r²SCAN ΔSCF on r²SCAN+rVV10 geometries predicts that a surface N atom (bonded to 2 H and Si, and to B of the adsorbate; 0.9 Å below the adsorbate-free surface's top heavy atom) beside reacted B2H6 (rearranged) on amorphous Si3N4 (NH2: 4.3 nm⁻², NH: 4.3 nm⁻²) (coverage 0.86 per nm²) (remark: its lab check passed, but had no case like this; one small patch, and a learned potential made the glass; the surface is metastable, as it has a lower form; other products may be lower) has a core-level N 1s binding energy (from the vacuum level of the adsorbate-free surface, calibrated to one measured line) of 404.04 eV, a core-level N 1s binding-energy shift (relative to the substrate's own line) of 3.02 eV, an initial-state part of the N 1s shift (relative to the substrate's own line) of 2.24 eV and a final-state (screening) part of the N 1s shift (relative to the substrate's own line) of 0.78 eV.

HSE06 ΔSCF on r²SCAN+rVV10 geometries gives an N atom (in C6H20InN3; bonded to 2 C and In; accepting an H bond from O) of reacted In(NMe2)3 (turned into C6H20InN3 (with H2 from the slab, on O)) on α-cristobalite SiO2(101) with 4.9 single silanols per nm² (coverage 0.61 per nm²) (remark: its lab check passed, but had no case like this; other products may be lower) a core-level N 1s binding energy (from the vacuum level of the adsorbate-free surface, calibrated to one measured line) of 404.16 eV.